PBE run on B2 YRh, at p = 2 GPa (remark: doubtful) finished: density of states within about 0.2 eV of the Fermi level = 0.536 states/eV per atom, mean Fermi velocity = 4.874 10⁵ m/s
PBE run on tetragonal RuNiCuAl intermetallic in P4mm, [001] axis strained uniaxially by +2% finished: density of states within about 0.2 eV of the Fermi level = 0.968 states/eV per atom, mean Fermi velocity = 2.648 10⁵ m/s
RPBE run on hexagonal Co2PdNi intermetallic in P-6m2 finished: density of states within about 0.2 eV of the Fermi level = 1.056 states/eV per atom, mean Fermi velocity = 3.060 10⁵ m/s, spin polarisation near the Fermi level = -70.68 %, largest spin moment on one atom = 1.919 μB
vdW-DF-cx run on monoclinic Cd3SeTe2 in C2, (001)-plane biaxial strain: +3%, cell clamped out of plane finished: density of states within about 0.2 eV of the Fermi level = 0.026 states/eV per atom
PBE run on niobium disulphide, two-dimensional crystal finished: density of states within about 0.2 eV of the Fermi level = 0.624 states/eV per atom, mean in-plane Young's modulus of the sheet = 85.78 N/m
PBE run on WMoN2 in P-3m1 finished: density of states within about 0.2 eV of the Fermi level = 0.432 states/eV per atom, mean Fermi velocity = 7.435 10⁵ m/s
rev-vdW-DF2 run on monoclinic SnGe3Te4 in Pm, (001) plane strained biaxially by -1% (remark: doubtful) finished: density of states within about 0.2 eV of the Fermi level = 0.046 states/eV per atom
PBEsol run on rhombohedral SnSi3Ge4 in R3m, (10-10) plane strained biaxially by -1.2% finished: density of states within about 0.2 eV of the Fermi level = 0.048 states/eV per atom, energy relative to the unstrained cell = 3.200 meV/atom, mean in-plane stress, positive in tension = -1.843 GPa